{"formula": "YGe2", "sg": "I41/amd", "case": "+2% biaxial strain in the (001) plane", "xc": "WC", "near-Fermi-level density of states (DOS, window half-width ≈ 0.2 eV) [states/eV per atom]": 0.339}